MoSeF$_7$ (space group P2$_1$/c, monoclinic) by r²SCAN+U+rVV10 → net spin moment 0.00 μB per atom
SmCoSi (space group P4/nmm) by DFT-r2SCAN (remark: 4f moments left out) → net spin moment 0.00 μB per atom
PoTeSe (space group P2$_1$2$_1$2$_1$, orthorhombic) by rev-vdW-DF2 → net spin moment 0.00 μB per atom
Ti$_4$O (space group Cmce, orthorhombic) by DFT-r2SCAN → compression modulus 149 GPa
SnGa$_2$Co$_3$Sc$_3$ (space group P-62m, hexagonal) by DFT-r2SCAN (remark: the magnetic order is undecided) → largest local moment 1.57 μB, saturation magnetization 0.00 T, magnitude of the spin polarization at the Fermi level 0.00 %, min(E$_{non}$-FM) − E$_{FM}$ -12.4 meV per magnetic atom
RuAu$_2$S$_8$ (space group P-1, triclinic) by optB86b-vdW → mass density 6.12 g/cc, formation energy with respect to competing phases 85 meV atom⁻¹, density of states at the Fermi energy 0.36 per eV per atom
AlAg$_5$S$_4$ (space group P2$_1$2$_1$2$_1$, orthorhombic) by r²SCAN+rVV10 → mass density 5.80 g/cc, formation energy with respect to competing phases 36 meV atom⁻¹, crystal binding energy relative to isolated atoms 3.58 eV atom⁻¹
Mg3SbN (space group P63/mmc) by DFT-r2SCAN → mass density 3.88 g/cc, crystal binding energy relative to isolated atoms 3.09 eV atom⁻¹, density of states at the Fermi energy 0.118 per eV per atom